Calculated properties

gaseous GaH2(NEtMe), name: (ethylmethylamido)dihydridogallium
functional: binary-encounter-Bethe (BEB) theory on G0W0 levels//ωB97X-D3(BJ)
remark: not checked against measurements
total electron-impact ionization cross section Q_ion(10 eV): 0.243 Å²
total electron-impact ionization cross section Q_ion(12 eV): 0.736 Å²
total electron-impact ionization cross section Q_ion(15 eV): 2.26 Å²
total electron-impact ionization cross section Q_ion(20 eV): 5.71 Å²
total electron-impact ionization cross section Q_ion(30 eV): 10.6 Å²
total electron-impact ionization cross section Q_ion(50 eV): 14.5 Å²

gaseous VI4, name: vanadium tetraiodide
functional: binary-encounter-Bethe (BEB) theory on Hartree-Fock orbitals with an ωB97M-V threshold
remark: not checked against measurements; its ionization threshold is unsure
total electron-impact ionization cross section Q_ion(10 eV): 0.0943 Å²
total electron-impact ionization cross section Q_ion(12 eV): 1.70 Å²

gaseous Ge(CF3), name: (trifluoromethyl)germanium
functional: binary-encounter-Bethe (BEB) theory on G0W0 levels//ωB97X-D3(BJ)
remark: not checked against measurements
total electron-impact ionization cross section Q_ion(10 eV): 0.284 Å²
total electron-impact ionization cross section Q_ion(12 eV): 0.705 Å²
total electron-impact ionization cross section Q_ion(15 eV): 1.33 Å²
total electron-impact ionization cross section Q_ion(20 eV): 2.72 Å²
total electron-impact ionization cross section Q_ion(30 eV): 5.24 Å²
total electron-impact ionization cross section Q_ion(50 eV): 7.57 Å²

gaseous AsCl2(NEt2), name: dichloro(diethylamino)arsine
functional: binary-encounter-Bethe (BEB) theory on G0W0 levels//ωB97X-D3(BJ)
remark: not checked against measurements
total electron-impact ionization cross section Q_ion(10 eV): 0.104 Å²
total electron-impact ionization cross section Q_ion(12 eV): 0.842 Å²
total electron-impact ionization cross section Q_ion(15 eV): 3.56 Å²
total electron-impact ionization cross section Q_ion(20 eV): 9.29 Å²
total electron-impact ionization cross section Q_ion(30 eV): 17.3 Å²
total electron-impact ionization cross section Q_ion(50 eV): 23.6 Å²

gaseous MoCl5(NMe3), name: pentachloro(trimethylamine)molybdenum
functional: binary-encounter-Bethe (BEB) theory on Hartree-Fock orbitals with an ωB97M-V threshold
remark: not checked against measurements; its ionization threshold is unsure
total electron-impact ionization cross section Q_ion(10 eV): 0.0828 Å²
total electron-impact ionization cross section Q_ion(12 eV): 0.340 Å²
total electron-impact ionization cross section Q_ion(15 eV): 2.81 Å²

gaseous CrS2, name: chromium disulfide
functional: binary-encounter-Bethe (BEB) theory on G0W0 levels//ωB97X-D3(BJ)
remark: not checked against measurements; spin-contaminated
total electron-impact ionization cross section Q_ion(10 eV): 0.179 Å²
total electron-impact ionization cross section Q_ion(12 eV): 1.31 Å²
total electron-impact ionization cross section Q_ion(15 eV): 3.44 Å²
total electron-impact ionization cross section Q_ion(20 eV): 6.11 Å²
total electron-impact ionization cross section Q_ion(30 eV): 9.48 Å²
total electron-impact ionization cross section Q_ion(50 eV): 11.7 Å²

gaseous SiFI2, name: fluorodiiodosilyl radical
functional: binary-encounter-Bethe (BEB) theory on G0W0 levels//ωB97X-D3(BJ)
remark: not checked against measurements
total electron-impact ionization cross section Q_ion(10 eV): 0.141 Å²
total electron-impact ionization cross section Q_ion(12 eV): 1.42 Å²
total electron-impact ionization cross section Q_ion(15 eV): 4.00 Å²
total electron-impact ionization cross section Q_ion(20 eV): 7.56 Å²
total electron-impact ionization cross section Q_ion(30 eV): 11.9 Å²
total electron-impact ionization cross section Q_ion(50 eV): 14.5 Å²

gaseous SiH3(Me-amd), name: (N,N'-dimethylacetamidinato)silane
functional: binary-encounter-Bethe (BEB) theory on G0W0 levels//ωB97X-D3(BJ)
remark: not checked against measurements
total electron-impact ionization cross section Q_ion(10 eV): 0.308 Å²
total electron-impact ionization cross section Q_ion(12 eV): 0.971 Å²
total electron-impact ionization cross section Q_ion(15 eV): 2.93 Å²
total electron-impact ionization cross section Q_ion(20 eV): 7.45 Å²
total electron-impact ionization cross section Q_ion(30 eV): 14.0 Å²
total electron-impact ionization cross section Q_ion(50 eV): 19.1 Å²